Q: What does r2SCAN meta-GGA give for hexagonal ordered W₀.₅Mo₀.₅O₃ (space group P6̄)?
A: The modulus of rigidity is 30 GPa and the tensile modulus is 74 GPa.

Q: What does DFT (PBEsol) give for trigonal N4 Sc5 Zr5 (space group P3̄m1)?
A: The modulus of rigidity is 60 GPa and the tensile modulus is 154 GPa.

Q: What does r2SCAN meta-GGA give for RbHf3N4 (space group P-6m2)?
A: The modulus of rigidity is 97 GPa and the tensile modulus is 243 GPa.

Task: estimate the r2SCAN meta-GGA result for monoclinic Au2 Hf1 Mg1 O4 (space group C2/c).
Answer: modulus of rigidity 43 GPa and tensile modulus 116 GPa

Task: estimate the r2SCAN meta-GGA result for Rh3SnBi (space group Pnma).
Answer: modulus of rigidity 52 GPa and tensile modulus 139 GPa

Task: estimate the r2SCAN meta-GGA result for cubic Al1 Mo2 W1 (space group Fm3̄m).
Answer: modulus of rigidity 78.9 GPa and tensile modulus 213 GPa

Q: What does r²SCAN+rVV10 give for hexagonal Al2 Au1 Zr6 (space group P6̄2m)?
A: The modulus of rigidity is 54 GPa and the tensile modulus is 141 GPa.

Q: What does r2SCAN meta-GGA give for cubic Ag3 Cd1 O4 (space group Pm3̄n)?
A: The modulus of rigidity is 15 GPa and the tensile modulus is 43 GPa.

Task: estimate the r²SCAN+rVV10 result for rhombohedral As18 Mg26 Sn1 (space group R3̄m).
Answer: modulus of rigidity 28 GPa and tensile modulus 73 GPa

Q: What does r2SCAN meta-GGA give for MgSO4 (space group Cmcm)?
A: The modulus of rigidity is 56 GPa and the tensile modulus is 134 GPa.

Q: What does r2SCAN meta-GGA give for BaCu2GeSe2S2 (space group Ama2)?
A: The modulus of rigidity is 25 GPa and the tensile modulus is 65 GPa.

Task: estimate the r²SCAN+rVV10 result for monoclinic ordered OsTe₁.₅Se₀.₅ (space group P2₁).
Answer: modulus of rigidity 101 GPa and tensile modulus 247 GPa

Task: estimate the r2SCAN meta-GGA result for Y3IrTe2 (space group P-3m1).
Answer: modulus of rigidity 34 GPa and tensile modulus 85 GPa

Q: What does r²SCAN+rVV10 give for monoclinic Ba3 Ga1 N3 (space group P2₁/c)?
A: The modulus of rigidity is 26 GPa and the tensile modulus is 69 GPa.

Q: What does r²SCAN+rVV10 give for monoclinic Bi2 Cs2 O12 Rb1 Ta3 (space group Cm)?
A: The modulus of rigidity is 42 GPa and the tensile modulus is 109 GPa.

Task: estimate the r2SCAN meta-GGA result for cubic Ga2 O12 Sr3 V3 (space group Ia3̄d).
Answer: modulus of rigidity 62 GPa and tensile modulus 161 GPa

Task: estimate the r2SCAN meta-GGA result for MnGa15As15Se (space group R3m).
Answer: modulus of rigidity 43 GPa and tensile modulus 108 GPa

Task: estimate the DFT (PBEsol) result for tetragonal In1 N7 Y7 (space group P4/mmm).
Answer: modulus of rigidity 100 GPa and tensile modulus 240 GPa

Task: estimate the r²SCAN+D4 result for monoclinic Hf1 Lu2 S5 (space group C2/m).
Answer: modulus of rigidity 23 GPa and tensile modulus 58 GPa

Task: estimate the r2SCAN meta-GGA result for trigonal Al1 Ca1 Ga1 Si1 (space group P3̄m1).
Answer: modulus of rigidity 40 GPa and tensile modulus 98 GPa

Task: estimate the r2SCAN meta-GGA result for tau-MnAl (space group P4/mmm).
Answer: modulus of rigidity 83 GPa and tensile modulus 193 GPa

Q: What does r²SCAN+rVV10 give for monoclinic In1 K1 Se4 Y2 (space group P2/m)?
A: The modulus of rigidity is 26 GPa and the tensile modulus is 66 GPa.

Task: estimate the r²SCAN+rVV10 result for tetragonal Al1 In2 Sb3 (space group I4̄m2).
Answer: modulus of rigidity 25 GPa and tensile modulus 65 GPa

Task: estimate the r²SCAN+rVV10 result for orthorhombic As1 Ca2 Ir1 (space group Amm2).
Answer: modulus of rigidity 22 GPa and tensile modulus 58 GPa